Calculated properties

compound; symmetry; case; functional; relative permittivity εr (electronic contribution, averaged over directions); orientationally averaged refractive index in the long-wavelength limit; birefringence (ne − no)
tetragonal lanthanum orthoarsenate; #141; at 16 GPa; PBEsol; 3.794; 1.948; 0.068